Calculated properties

crystal	theory	remark	result
amorphous TiO₂–Ga₂O₃–SiO₂ (62.4 mol% TiO₂, 17.6 mol% Ga₂O₃, 20 mol% SiO₂)	r²SCAN+rVV10	a learned potential made the glass; this method failed its lab check; its conductivities tend to be low	thermal conductivity (Allen-Feldman, 600 K) 1.12 W/m-K
amorphous Sb37Te55Se8	r²SCAN+rVV10	a learned potential made the glass; this method failed its lab check; its conductivities tend to be low	thermal conductivity (Allen-Feldman, 600 K) 0.170 W/m-K
amorphous Ti88Sc12 oxide	r²SCAN+rVV10	a learned potential made the glass; this method failed its lab check; its conductivities tend to be low	thermal conductivity (Allen-Feldman, 100 K) 0.530 W/m-K; thermal conductivity (Allen-Feldman, 150 K) 0.790 W/m-K; thermal conductivity (Allen-Feldman, 200 K) 0.978 W/m-K; thermal conductivity (Allen-Feldman, 250 K) 1.11 W/m-K; thermal conductivity (Allen-Feldman, 400 K) 1.33 W/m-K; thermal conductivity (Allen-Feldman, 500 K) 1.39 W/m-K
amorphous Ge₂₉Se₂₇As₂₂S₂₂	r²SCAN+rVV10	a learned potential made the glass; this method failed its lab check; its conductivities tend to be low	thermal conductivity (Allen-Feldman, 600 K) 0.174 W/m-K
amorphous Ti63Al20La17 oxide	r²SCAN+rVV10	a learned potential made the glass; this method failed its lab check; its conductivities tend to be low	thermal conductivity (Allen-Feldman, 600 K) 1.26 W/m-K
amorphous B49N27Si18C6 at 2.467 g/cm³	r²SCAN+rVV10	a learned potential made the glass; this method failed its lab check; its conductivities tend to be low	thermal conductivity (Allen-Feldman, 600 K) 1.51 W/m-K
amorphous SnO₂–In₂O₃–ZnO–Ga₂O₃ (67.9 mol% SnO₂, 13.1 mol% In₂O₃, 13.1 mol% ZnO, 6 mol% Ga₂O₃)	r²SCAN+rVV10	a learned potential made the glass; this method failed its lab check; its conductivities tend to be low	thermal conductivity (Allen-Feldman, 600 K) 0.937 W/m-K
amorphous ZrO₂–La₂O₃–Ta₂O₅ (80.2 mol% ZrO₂, 15 mol% La₂O₃, 4.8 mol% Ta₂O₅)	r²SCAN+rVV10	a learned potential made the glass; this method failed its lab check; its conductivities tend to be low	thermal conductivity (Allen-Feldman, 600 K) 1.03 W/m-K
amorphous C₅₂H₁₂Si₃₆ (density 2.365 g/cm³)	r²SCAN+rVV10	a learned potential made the glass; this method failed its lab check; its conductivities tend to be low	thermal conductivity (Allen-Feldman, 600 K) 1.24 W/m-K
amorphous AlO₀.₆₄N₀.₅₇	r²SCAN+rVV10	a learned potential made the glass; this method failed its lab check; its conductivities tend to be low	thermal conductivity (Allen-Feldman, 100 K) 0.574 W/m-K; thermal conductivity (Allen-Feldman, 150 K) 0.935 W/m-K; thermal conductivity (Allen-Feldman, 200 K) 1.21 W/m-K; thermal conductivity (Allen-Feldman, 250 K) 1.42 W/m-K; thermal conductivity (Allen-Feldman, 400 K) 1.77 W/m-K; thermal conductivity (Allen-Feldman, 500 K) 1.88 W/m-K
amorphous In49Sn37Si14 oxide	r²SCAN+rVV10	a learned potential made the glass; this method failed its lab check; its conductivities tend to be low	thermal conductivity (Allen-Feldman, 100 K) 0.399 W/m-K; thermal conductivity (Allen-Feldman, 150 K) 0.523 W/m-K; thermal conductivity (Allen-Feldman, 200 K) 0.608 W/m-K; thermal conductivity (Allen-Feldman, 250 K) 0.667 W/m-K; thermal conductivity (Allen-Feldman, 400 K) 0.759 W/m-K; thermal conductivity (Allen-Feldman, 500 K) 0.787 W/m-K
amorphous Zn56Sn24Ga20 oxide	r²SCAN+rVV10	a learned potential made the glass; this method failed its lab check; its conductivities tend to be low	thermal conductivity (Allen-Feldman, 600 K) 0.898 W/m-K
amorphous SiO₂-ZrO₂ (molar ratio 88:12)	r²SCAN+rVV10	a learned potential made the glass; this method failed its lab check; its conductivities tend to be low	thermal conductivity (Allen-Feldman, 100 K) 0.430 W/m-K; thermal conductivity (Allen-Feldman, 150 K) 0.582 W/m-K; thermal conductivity (Allen-Feldman, 200 K) 0.686 W/m-K; thermal conductivity (Allen-Feldman, 250 K) 0.761 W/m-K; thermal conductivity (Allen-Feldman, 400 K) 0.896 W/m-K; thermal conductivity (Allen-Feldman, 500 K) 0.946 W/m-K
amorphous B₂₁H₁₂Si₆₇ (density 2.285 g/cm³)	r²SCAN+rVV10	a learned potential made the glass; this method failed its lab check; its conductivities tend to be low	thermal conductivity (Allen-Feldman, 600 K) 0.736 W/m-K
amorphous Ge32P12S38Te18	r²SCAN+rVV10	a learned potential made the glass; this method failed its lab check; its conductivities tend to be low	thermal conductivity (Allen-Feldman, 600 K) 0.181 W/m-K
amorphous S₄₃Ge₃₈Sb₁₉	r²SCAN+rVV10	a learned potential made the glass; this method failed its lab check; its conductivities tend to be low	thermal conductivity (Allen-Feldman, 100 K) 0.179 W/m-K; thermal conductivity (Allen-Feldman, 150 K) 0.195 W/m-K; thermal conductivity (Allen-Feldman, 200 K) 0.202 W/m-K; thermal conductivity (Allen-Feldman, 250 K) 0.206 W/m-K; thermal conductivity (Allen-Feldman, 400 K) 0.211 W/m-K; thermal conductivity (Allen-Feldman, 500 K) 0.212 W/m-K
amorphous Zn66Al34 oxide	r²SCAN+rVV10	a learned potential made the glass; this method failed its lab check; its conductivities tend to be low	thermal conductivity (Allen-Feldman, 100 K) 0.436 W/m-K; thermal conductivity (Allen-Feldman, 150 K) 0.574 W/m-K; thermal conductivity (Allen-Feldman, 200 K) 0.668 W/m-K; thermal conductivity (Allen-Feldman, 250 K) 0.734 W/m-K; thermal conductivity (Allen-Feldman, 400 K) 0.841 W/m-K; thermal conductivity (Allen-Feldman, 500 K) 0.875 W/m-K
melt-quenched amorphous Hf–Si–Al–O–N (21.5 at.% Hf, 13.3 at.% Si, 4.3 at.% Al, 30.4 at.% O and 30.4 at.% N)	r²SCAN+rVV10	a learned potential made the glass; this method failed its lab check; its conductivities tend to be low	thermal conductivity (Allen-Feldman, 600 K) 0.869 W/m-K
amorphous Ge13Se53S26Te8	r²SCAN+rVV10	a learned potential made the glass; this method failed its lab check; its conductivities tend to be low	thermal conductivity (Allen-Feldman, 600 K) 0.119 W/m-K
amorphous Al₂O₃–HfO₂ (58.7 mol% Al₂O₃, 41.3 mol% HfO₂)	r²SCAN+rVV10	a learned potential made the glass; this method failed its lab check; its conductivities tend to be low	thermal conductivity (Allen-Feldman, 600 K) 1.36 W/m-K
amorphous Hf65Ti19La16 oxide	r²SCAN+rVV10	a learned potential made the glass; this method failed its lab check; its conductivities tend to be low	thermal conductivity (Allen-Feldman, 100 K) 0.388 W/m-K; thermal conductivity (Allen-Feldman, 150 K) 0.540 W/m-K; thermal conductivity (Allen-Feldman, 200 K) 0.657 W/m-K; thermal conductivity (Allen-Feldman, 250 K) 0.742 W/m-K; thermal conductivity (Allen-Feldman, 400 K) 0.880 W/m-K; thermal conductivity (Allen-Feldman, 500 K) 0.923 W/m-K
amorphous HfO₂–SiO₂–Al₂O₃–TiO₂ (57.1 mol% HfO₂, 25.4 mol% SiO₂, 5.8 mol% Al₂O₃, 11.6 mol% TiO₂)	r²SCAN+rVV10	a learned potential made the glass; this method failed its lab check; its conductivities tend to be low	thermal conductivity (Allen-Feldman, 100 K) 0.343 W/m-K; thermal conductivity (Allen-Feldman, 150 K) 0.479 W/m-K; thermal conductivity (Allen-Feldman, 200 K) 0.582 W/m-K; thermal conductivity (Allen-Feldman, 250 K) 0.660 W/m-K; thermal conductivity (Allen-Feldman, 400 K) 0.793 W/m-K; thermal conductivity (Allen-Feldman, 500 K) 0.838 W/m-K
amorphous Al58La42 oxynitride with 47% N	r²SCAN+rVV10	a learned potential made the glass; this method failed its lab check; its conductivities tend to be low	thermal conductivity (Allen-Feldman, 600 K) 0.928 W/m-K
amorphous ZrO₂-Al₂O₃ (molar ratio 86.4:13.6)	r²SCAN+rVV10	a learned potential made the glass; this method failed its lab check; its conductivities tend to be low	thermal conductivity (Allen-Feldman, 100 K) 0.469 W/m-K; thermal conductivity (Allen-Feldman, 150 K) 0.683 W/m-K; thermal conductivity (Allen-Feldman, 200 K) 0.841 W/m-K; thermal conductivity (Allen-Feldman, 250 K) 0.953 W/m-K; thermal conductivity (Allen-Feldman, 400 K) 1.13 W/m-K; thermal conductivity (Allen-Feldman, 500 K) 1.19 W/m-K